Calculated properties

* ULiF5 (space group I4_1/a, No. 88): r2SCAN+U calculated band gap 1.71 eV